First-principles data

compound  space group  case  method  remark  result
Ni3PtFe3Co  Cm  -  HSE06 hybrid DFT  -  DOS within ~0.4 eV of E_F 0.341 states/eV per atom; near-E_F spin polarization -40.60 %; maximum site-projected spin moment 3.293 μ_B
Cr4GeSe8  F-43m  neutral Se_i defect, simulation box of 26 atoms  r2SCAN meta-GGA  -  DOS within ~0.4 eV of E_F 0.178 states/eV per atom; near-E_F spin polarization 39.03 %; total magnetic moment per cell 22.17 μ_B; maximum site-projected spin moment 3.002 μ_B
Ti6Co5Cu  Immm  Zn substituting for Co (site 2 of 3), 1 in 10  r2SCAN meta-GGA  -  DOS within ~0.4 eV of E_F 0.735 states/eV per atom; near-E_F spin polarization 41.26 %; total magnetic moment per cell 6.546 μ_B; maximum site-projected spin moment 1.497 μ_B
C15 NbCr2  Fd-3m  Cu substituting for Nb, 1 in 8  TPSS  -  DOS within ~0.4 eV of E_F 0.916 states/eV per atom
Sn2Ni2Sb  P-1  Bi_Sb defect, 1 in every 6 substituted  HSE06 hybrid DFT  -  DOS within ~0.4 eV of E_F 0.335 states/eV per atom
Sn12AuPd6  R-3  -  HSE06 hybrid DFT  doubtful  DOS within ~0.4 eV of E_F 0.424 states/eV per atom
Pd2InGa  P4/mmm  Cd substituting for In, 1 in 8  r2SCAN meta-GGA  -  DOS within ~0.4 eV of E_F 0.319 states/eV per atom
Ca8As5S  I-4  neutral Va_As defect (site 1 of 2), simulation box of 28 atoms  HSE06 hybrid DFT  -  DOS within ~0.4 eV of E_F 0.100 states/eV per atom
ZrSc2O  Cmmm  -  HISS  -  DOS within ~0.4 eV of E_F 0.596 states/eV per atom
Sn6Nb6Ca  P6/mmm  -  rev-vdW-DF2  -  DOS within ~0.4 eV of E_F 0.527 states/eV per atom
Cr3Ca2O8  C2/m  -  HSE06 hybrid DFT  -  DOS within ~0.4 eV of E_F 0.001 states/eV per atom; maximum site-projected spin moment 1.842 μ_B
NbTaTiC3  P3m1  -  MS-B86bl  -  DOS within ~0.4 eV of E_F 0.309 states/eV per atom
Hf4Cr3C2N5  R3m  S substituting for N (site 1 of 5), 6.67% S  r2SCAN+rVV10  doubtful: the cells may differ in a second way, such as a distortion that only some of them made, so their differences needn't come from the stated change  DOS within ~0.4 eV of E_F 0.302 states/eV per atom; near-E_F spin polarization 30.07 %; total magnetic moment per cell 24.08 μ_B; maximum site-projected spin moment 2.606 μ_B
La4P3F  Cmmm  O_P defect (site 1 of 2), 1 in every 12 substituted  DFT-LDA  -  DOS within ~0.4 eV of E_F 0.414 states/eV per atom
NiAuZn6  P4/mmm  neutral O interstitial, 32-atom cell  r2SCAN meta-GGA  -  DOS within ~0.4 eV of E_F 0.273 states/eV per atom
Al4Cu2Ag  I4mm  Mn_Cu defect (next to 8 Al and 4 Cu), 1 in every 10 substituted  DFT (PBEsol)  -  DOS within ~0.4 eV of E_F 0.410 states/eV per atom; near-E_F spin polarization -5.52 %; total magnetic moment per cell 1.518 μ_B; maximum site-projected spin moment 1.425 μ_B